Compound	Space group	System	Functional	Remark	Result
Ta$_4$CoSi	I422, #97	(100) face, 9.2 Å thick film	GGA-PBEsol	-	electronic DOS in a window of about ±0.2 eV centered on the Fermi energy 0.865 states/eV per atom
AgZn2Ga	P4/mmm	(110) surface, 9.6 Å film	HSE	doubtful	electronic DOS in a window of about ±0.2 eV centered on the Fermi energy 0.188 states/eV per atom
SrMgZn	-	(001) film, about 8 Å thick (on the ordered crystal's own axes), with Eu for the outermost Sr	LDA	-	electronic DOS in a window of about ±0.2 eV centered on the Fermi energy 1.162 states/eV per atom; spin polarization P close to the Fermi level 35.91 %; maximum local spin moment 6.836 Bohr magnetons
RuRhPtAl$_3$	Amm2, #38	(010) face, 8.3 Å thick film	r²SCAN	-	electronic DOS in a window of about ±0.2 eV centered on the Fermi energy 0.385 states/eV per atom
TaW$_6$	I4/mmm, #139	(100) face, 7.9 Å thick film	HSE03	-	electronic DOS in a window of about ±0.2 eV centered on the Fermi energy 0.803 states/eV per atom
Mn$_2$Fe$_5$Al	I4/mmm, #139	(100) face, 5.8 Å thick film	HSE	-	electronic DOS in a window of about ±0.2 eV centered on the Fermi energy 0.340 states/eV per atom; spin polarization P close to the Fermi level -5.76 %; maximum local spin moment 3.758 Bohr magnetons
Zr2WVC4	R3m	(11-20) surface, 6.3 Å film	GGA-PBEsol	-	electronic DOS in a window of about ±0.2 eV centered on the Fermi energy 0.452 states/eV per atom
CaIrNiP2	I-4m2	(100) surface, 5.9 Å film	optB88-vdW	-	electronic DOS in a window of about ±0.2 eV centered on the Fermi energy 0.584 states/eV per atom